Li2Sr2AsP (space group Pmc21); DFT-r2SCAN; mean electron effective mass 0.47 electron masses
Bi5Sb3O14 (space group P-1); TPSS; mean electron effective mass 1.77 electron masses
SnO (space group Pca21), sheet, 1 layer; HISS; mean electron effective mass 0.65 electron masses
ordered Al2Se2.5S0.5 (space group Cm); DFT-PBEsol (remark: doubtful: it relaxed to a cell whose proportions differ from the given one's by over 8%); mean electron effective mass 0.36 electron masses
Ag6Ga4Al2Se5S7 (space group P1); DFT-r2SCAN; mean electron effective mass 0.17 electron masses
W3SeS4Te (space group Cm); rev-vdW-DF2 (remark: doubtful); mean electron effective mass 0.52 electron masses
ordered Hg0.2Zn0.8Te (space group R3m); DFT-PBEsol; mean electron effective mass 0.05 electron masses
Ag2InAsSe4 (space group Aem2); DFT-PBEsol (remark: doubtful); mean electron effective mass 0.31 electron masses
MgAc2O4 (space group I4/mmm); DFT (LDA); mean electron effective mass 0.48 electron masses
Ac2SiI2 (space group C2/m); rev-vdW-DF2 (remark: doubtful); mean electron effective mass 0.34 electron masses
Te2Se (space group R3m); r2SCAN+D3(BJ) (remark: doubtful); mean electron effective mass 0.15 electron masses
Ba2Zn4SiGe3O14 (space group Pm); DFT-r2SCAN; mean electron effective mass 0.39 electron masses
ZrSHCl (space group R3m), freestanding sheet, 1-layer; r2SCAN+D3(BJ); mean electron effective mass 2.47 electron masses
Mg2GeSiO6 (space group P2_1/c); DFT (LDA); mean electron effective mass 0.48 electron masses
YAlN2 (space group P4/mmm); DFT-PBEsol; mean electron effective mass 0.10 electron masses
Si3Ge2Sn (space group Cm); rSCAN; mean electron effective mass 0.22 electron masses
Ga2Si2O7 (space group C2/m); TASK; mean electron effective mass 0.45 electron masses
RaSb2O6 (space group C2/m); DFT-PBEsol (remark: doubtful: the cell isn't fully relaxed); mean electron effective mass 0.38 electron masses
Rb2CaSn2Se4 (space group C2/m); DFT-r2SCAN; mean electron effective mass 0.33 electron masses
Ga3B5In4P8As4 (space group C2); DFT-r2SCAN; mean electron effective mass 0.36 electron masses
SrSn2Te3 (space group Immm); r2SCAN+SOC (remark: doubtful); mean electron effective mass 0.13 electron masses
zircon-type ScVO4 (space group I41/amd); LDA+U; mean electron effective mass 1.09 electron masses
MoSSe (space group Pnnm), freestanding sheet, 1-layer; rVV10; mean electron effective mass 0.51 electron masses
ZnScAlSnN4 (space group Pm); WC; mean electron effective mass 0.18 electron masses